Calculated properties

anatase titania, Ni_Ti, spin magnetic moments of 0 and 1 μB in charge states 0 and -1, respectively by DFT (r2SCAN) (remark: the same atoms are lower as another defect; such barriers missed their lab check, and real ones can be far lower) => classical electron capture barrier at charge 0 from the configuration coordinate diagram 0.18 eV, Marcus barrier for electron capture in charge state 0 0.20 eV
Si (elemental silicon), Se_Si–Sb_Si complex, charge 0, spin 1/2, about C3v symmetry, nucleus: Sb with 3 Si at 2.54 to 2.55 Å, part of the defect, 3.94 Å from the atom with the most spin by PBEsol on HSE06 geometries (remark: probably depends on the cell's size) => C_Q(¹²¹Sb) 177 MHz, Voronoi spin population of the atom 0.008 electrons
amorphous GaZnO_x (Ga/Zn = 1/1), Zn atom (neighbours O at 1.96, 2.01, 2.02 and 2.03 Å; nearest metal Zn at 2.80 Å; 1.61 Å from the defect) at an O vacancy (charge +2; the missing O was bonded to 2 Ga and 1 Zn; nearest metals Zn at 1.6 Å, Ga at 2.2 Å, Ga at 2.6 Å, Zn at 3.2 Å and Ga at 3.3 Å) by LAK ΔSCF on r2SCAN geometries (remark: not checked against measurements; a learned potential made the glass; includes a lasting rearrangement of the glass; without the cell's charged background, about 0.2 eV higher per unit of positive charge) => Zn 2p binding energy relative to the average for zinc in the defect-free film 0.75 eV
amorphous InGaO_x (In/Ga = 1/5), O atom (bonded to 3 Ga at 1.83 to 2.00 Å), non-defective cell, melt-quench realization 7 by r2SCAN with semicore states (remark: such values missed their lab check; a learned potential made the glass) => electric quadrupole coupling constant C_Q of the O-17 nucleus 4.77 MHz
sapphire (aluminium oxide), Zn_Al–Ge_Al complex, charge +1, spin 1/2, about C1 symmetry, nucleus: O with 3 Al at 1.86 to 1.96 Å and 1 Zn at 2.08 Å, with the most spin by hybrid DFT (HSE06) => isotropic ¹⁷O HFCC -27.3 MHz, ¹⁷O anisotropic hfi parameter (A∥ − a)/2 -35.4 MHz, ¹⁷O quadrupole coupling constant -3.39 MHz, EFG asymmetry (V_xx − V_yy)/V_zz 0.74, Voronoi spin population of the atom 0.212 electrons, s-projected spin magnetization within the atom's PAW sphere 0.005 electrons
bare Pt(111), reaction MoF6 → MoF5* + F* (dissociative adsorption), 1.07 nm² cell by RPBE//r2SCAN+rVV10 (remark: not checked against measurements; a structure isn't fully relaxed; its electronic state is in doubt) => binding energy before reaction (negative if bound) 0.34 eV
wurtzite ZnO (P63mc), interstitial Fe, charge +3, 5 unpaired electrons, no free-carrier scattering, 1e20 defects/cm³ by HSE06 (partly with r2SCAN force constants) + T-matrix and Boltzmann transport (remark: the same calculation in r2SCAN missed its lab check on dopants that give free carriers; the defect's scattering is probably a little low; leaves out scattering by the defect's spin or reorientation; the longest shear waves are probably too slow) => average phonon-defect scattering rate at 0.5 THz due to force-constant changes only 0.24 ns⁻¹, average phonon-defect scattering rate at 1 THz due to force-constant changes only 3.7 ns⁻¹
rhombohedral LaAlO3 (R-3c), interstitial Mn, in the lowest form on its migration path by DFT (PBEsol) (remark: rough, as the host's stress is far from linear; a rival form or path lies close; the supercell may bias an open shell's anisotropy; not checked against measurements) => minimum principal component of the elastic dipole tensor for q = 0 (positive = expansive) 8.9 eV, middle principal value of the elastic dipole tensor P_ij at q = 0 (positive = expands the crystal) 15.6 eV, maximum eigenvalue of the elastic dipole tensor P_ij for q = 0 (positive = expansive) 22.1 eV
amorphous Si3N4 surface terminated with 4.3 NH2 and 4.3 NH groups per nm², band of the Si-N stretch of NH2 bonded to Si (mixed with the motion of the slab's own bonds; the higher in wavenumber of 2 such; one mode per cell) at the reacting site after the step N-H* + HfCl4 → N-HfCl3* + HCl, 1.2 nm² per periodic cell by rev-vdW-DF2 (remark: one small patch, and a learned potential made the glass; the product may have lower forms) => average length of the stretching bonds 1.704 Å
adsorbate-free Ir(111), band of the symmetric C-H stretch of CH3 bonded to Si (2 modes per cell) at the reacting site after the step SiMe3* → SiMe2* + Me* (earlier: SiMe3(NMe2) dissociates at its bond to NMe2), 1.0 nm² per periodic cell by rev-vdW-DF2 (remark: such values missed their lab check in r2SCAN+rVV10; the product may have lower forms) => intensity-weighted harmonic frequency ΣI_iω_i/ΣI_i 2896 cm⁻¹
amorphous InZnO_x (In/Zn = 1/2), O atom (bonded to 1 In and 3 Zn; 2.73 Å from the defect) at an O vacancy holding one H (charge +1; as H on metal; the missing O was bonded to 1 In and 3 Zn; nearest metals Zn at 1.7 Å, Zn at 2.0 Å, Zn at 2.3 Å, In at 2.8 Å and In at 3.1 Å) by HSE06 on r2SCAN geometries (remark: such values missed their lab check; a learned potential made the glass; includes a lasting rearrangement of the glass; the sign means little, as η is near 1) => electric quadrupole coupling constant C_Q of the O-17 nucleus -2.39 MHz
reaction of NiCl2 with HBr to form NiBrCl and HCl in the gas phase by transition-state theory with Eckart tunneling on PW6B95-D3(BJ)//ωB97X-D3(BJ) (remark: the same calculation in ωB97M-V missed its lab check on rates; overstated, as the saddle lies below the reactants) => log10 k at 100 °C (high-pressure limit, k in cm³ molecule⁻¹ s⁻¹) -9.5, log10 k at 200 °C (high-pressure limit, k in cm³ molecule⁻¹ s⁻¹) -9.6, log10 k at 300 °C (high-pressure limit, k in cm³ molecule⁻¹ s⁻¹) -9.8, log10 k at 400 °C (high-pressure limit, k in cm³ molecule⁻¹ s⁻¹) -9.9